| Compound | System | Functional | Remark | Result |
|---|---|---|---|---|
| dissociation of one N(CH<sub>3</sub>)<sub>2</sub> ligand from adsorbed Mo((CH<sub>3</sub>)<sub>3</sub>CN)2(N(CH<sub>3</sub>)<sub>2</sub>)2, giving Mo((CH<sub>3</sub>)<sub>3</sub>CN)2(N(CH<sub>3</sub>)<sub>2</sub>)* and N(CH<sub>3</sub>)<sub>2</sub>*, on Mo(110) at a CH<sub>3</sub> precoverage of 5.7 nm⁻² | periodic surface cell of 1.75 square nanometres | rev-vdW-DF2 | this method missed its lab check on clean surfaces' barriers; the saddle has no imaginary mode on a rigid slab; getting through the layer probably has a higher barrier | activation energy from the adsorbed reactant 0.56 eV; apparent activation barrier, referenced to the gas-phase reactant -0.27 eV |
| the reaction (CH3)2NNH2* → CH3N(CH2)NH2* + H* on Ru(0001) precovered with 3.1 Me-amd per nm² | 1.59 nm² cell, Me-amd: N,N'-dimethylacetamidinate | optB88-vdW//rev-vdW-DF2 | the same calculation in rev-vdW-DF2 missed its lab check on clean surfaces' barriers | activation energy from the adsorbed reactant 0.67 eV |
| bond scission of adsorbed CH<sub>2</sub>CO that gives CH<sub>2</sub>C* and O* on rhodium (100) | - | RPBE//rev-vdW-DF2 | - | activation energy from the adsorbed reactant 1.20 eV; apparent activation barrier, referenced to the gas-phase reactant -0.03 eV |
| reaction HI* → H* + I* on Ir(111) precovered with 1.9 (MeCp) per nm² | periodic surface cell of 1.61 square nanometres | rev-vdW-DF2 | this method missed its lab check on clean surfaces' barriers; the saddle is mainly another motion than the bond's breaking | activation energy from the adsorbed reactant 0.21 eV; transition-state energy relative to the separately adsorbed products 1.96 eV |